DFT results

TaRu3 (Pm-3m), (211) surface; r2SCAN; surface energy per unit area 2.9 J/m2
fluorite-type Cl2Sr (#225); r2SCAN; magnetization M 0.0 μB/atom
pyrochlore Hf2O7Y2 (#227); r2SCAN; Fröhlich electron–LO-phonon coupling constant α for the conduction band 2.56; large-polaron binding energy E_p (electrons) 177.0 meV; effective mass of the large electron polaron 1.160 m_0; high-frequency dielectric constant ε_∞ used in the polaron model 4.20; static dielectric constant used in the polaron calculation 35.9; mean longitudinal optical phonon energy ħω_LO 67 meV
Cu2HgSiSe3S (Cm); r2SCAN; enthalpy of formation -0.4 eV/atom